Simulation summary

r2SCAN gives monoclinic GaAlO3 [C2/m] (temperature: 300, grain: 20) a κ_L along the highest-κ direction at 300 K (r2SCAN, BTE) of 36.34 W/(m K), an average LTC at 300 K excluding isotope scattering, from r2SCAN Boltzmann transport calculations of 26.94 W/(m K), a τ_4ph⁻¹/τ_tot⁻¹ for heat-carrying modes (r2SCAN-BTE, T = 300 K) of 3.1 %, a MFP below which phonons contribute 50% of κ_lat at 300 K (r²SCAN, BTE) of 71.3 nm, a κ_ph,a (300 K, r2SCAN BTE) of 19.80 W/(m K) and a lattice contribution to the thermal conductivity along b at 300 K (Boltzmann transport, r2SCAN meta-GGA) of 36.34 W/(m K).
r2SCAN+rVV10 gives CsAlTe2 [C2/c] (temperature: 300) a κ_L along the highest-κ direction at 300 K (r2SCAN, BTE) of 0.64 W/(m K), an average LTC at 300 K excluding isotope scattering, from r2SCAN Boltzmann transport calculations of 0.52 W/(m K), a τ_4ph⁻¹/τ_tot⁻¹ for heat-carrying modes (r2SCAN-BTE, T = 300 K) of 16.2 %, a MFP below which phonons contribute 50% of κ_lat at 300 K (r²SCAN, BTE) of 18.7 nm, a κ_ph,a (300 K, r2SCAN BTE) of 0.64 W/(m K) and a lattice contribution to the thermal conductivity along b at 300 K (Boltzmann transport, r2SCAN meta-GGA) of 0.63 W/(m K).
r2SCAN predicts that Be4SiO6 [C222] (temperature: 300) has a κ_L along the highest-κ direction at 300 K (r2SCAN, BTE) of 96.55 W/(m K), an average LTC at 300 K excluding isotope scattering, from r2SCAN Boltzmann transport calculations of 90.86 W/(m K), a τ_4ph⁻¹/τ_tot⁻¹ for heat-carrying modes (r2SCAN-BTE, T = 300 K) of 1.7 %, a MFP below which phonons contribute 50% of κ_lat at 300 K (r²SCAN, BTE) of 110.7 nm, a κ_ph,a (300 K, r2SCAN BTE) of 86.46 W/(m K) and a lattice contribution to the thermal conductivity along b at 300 K (Boltzmann transport, r2SCAN meta-GGA) of 96.55 W/(m K).
r2SCAN+rVV10 predicts that tetragonal Be1 S2 Zn1 [I-42d] (temperature: 300) has a κ_L along the highest-κ direction at 300 K (r2SCAN, BTE) of 22.56 W/(m K), an average LTC at 300 K excluding isotope scattering, from r2SCAN Boltzmann transport calculations of 23.58 W/(m K), a τ_4ph⁻¹/τ_tot⁻¹ for heat-carrying modes (r2SCAN-BTE, T = 300 K) of 7.2 %, a MFP below which phonons contribute 50% of κ_lat at 300 K (r²SCAN, BTE) of 263.7 nm, a κ_ph,a (300 K, r2SCAN BTE) of 22.56 W/(m K) and a lattice contribution to the thermal conductivity along b at 300 K (Boltzmann transport, r2SCAN meta-GGA) of 22.56 W/(m K).
r2SCAN predicts that ZnSb2 [P21/c] (temperature: 300) has a κ_L along the highest-κ direction at 300 K (r2SCAN, BTE) of 8.80 W/(m K), an average LTC at 300 K excluding isotope scattering, from r2SCAN Boltzmann transport calculations of 6.80 W/(m K), a τ_4ph⁻¹/τ_tot⁻¹ for heat-carrying modes (r2SCAN-BTE, T = 300 K) of 11.3 %, a MFP below which phonons contribute 50% of κ_lat at 300 K (r²SCAN, BTE) of 147.8 nm, a κ_ph,a (300 K, r2SCAN BTE) of 5.66 W/(m K) and a lattice contribution to the thermal conductivity along b at 300 K (Boltzmann transport, r2SCAN meta-GGA) of 5.85 W/(m K).
r2SCAN gives LaN [I4mm] (temperature: 300) a κ_L along the highest-κ direction at 300 K (r2SCAN, BTE) of 7.02 W/(m K), an average LTC at 300 K excluding isotope scattering, from r2SCAN Boltzmann transport calculations of 6.68 W/(m K), a τ_4ph⁻¹/τ_tot⁻¹ for heat-carrying modes (r2SCAN-BTE, T = 300 K) of 14.0 %, a MFP below which phonons contribute 50% of κ_lat at 300 K (r²SCAN, BTE) of 7.9 nm, a κ_ph,a (300 K, r2SCAN BTE) of 7.02 W/(m K) and a lattice contribution to the thermal conductivity along b at 300 K (Boltzmann transport, r2SCAN meta-GGA) of 7.02 W/(m K).
r2SCAN gives rhombohedral Al4 As4 Cd1 S1 [R3m] a κ_L along the highest-κ direction at 300 K (r2SCAN, BTE) of 25.34 W/(m K) and a lattice thermal conductivity enhancement on isotopic purification at 300 K (r2SCAN) of 1.2 %.
r2SCAN+rVV10 gives rhombohedral Al2 C1 S1 [R-3m] (temperature: 300) a κ_L along the highest-κ direction at 300 K (r2SCAN, BTE) of 100.28 W/(m K), an average LTC at 300 K excluding isotope scattering, from r2SCAN Boltzmann transport calculations of 69.11 W/(m K), a τ_4ph⁻¹/τ_tot⁻¹ for heat-carrying modes (r2SCAN-BTE, T = 300 K) of 3.5 %, a MFP below which phonons contribute 50% of κ_lat at 300 K (r²SCAN, BTE) of 267.2 nm, a κ_ph,a (300 K, r2SCAN BTE) of 100.28 W/(m K) and a lattice contribution to the thermal conductivity along b at 300 K (Boltzmann transport, r2SCAN meta-GGA) of 100.28 W/(m K).